With HSE06, we obtain for ZnSe a computed smallest valence-to-conduction band gap at the same k-point of 2.416 eV. In experiments on it, the band gap is 2.71 eV (298 K).
Calculations on LaBiO2Te [I4mm] (on the lattice of LaYO2Te) with PBEsol yield a computed smallest valence-to-conduction band gap at the same k-point of 1.446 eV.